Simulation summary

Q: What does r2SCAN+rVV10 give for Al₂CuKSeS₃ [Ama2, #40]?
A: The holes' distance to the next band at their edge is 0.96 eV, the electrons' least distance to the next band, among the states near their edge is 0.34 eV and the holes' least distance to the next band, among the states near their edge is 0.68 eV.

Task: estimate the r2SCAN+rVV10 result for CsAuIBr2 [I4/mmm].
Answer: holes' distance to the next band at their edge 0.52 eV, electrons' least distance to the next band, among the states near their edge 2.34 eV, holes' least distance to the next band, among the states near their edge 0.39 eV, distance from the electrons' edge to the other spin's 0.00 eV, distance from the holes' edge to the other spin's 0.00 eV and mean mass of the heavier carrier 0.24 mₑ

Q: What does r2SCAN+rVV10 give for MnCs₂Te₂ [Ibam, #72]?
A: The holes' distance to the next band at their edge is 0.13 eV, the electrons' least distance to the next band, among the states near their edge is 0.10 eV and the holes' least distance to the next band, among the states near their edge is 0.05 eV.

Q: What does r2SCAN+rVV10 give for MnRb₂Cl₄ [I4/mmm, #139]?
A: The holes' distance to the next band at their edge is 0.26 eV, the electrons' least distance to the next band, among the states near their edge is 0.01 eV, the holes' least distance to the next band, among the states near their edge is 0.15 eV, the distance from the electrons' edge to the other spin's is 0.00 eV and the distance from the holes' edge to the other spin's is 0.00 eV.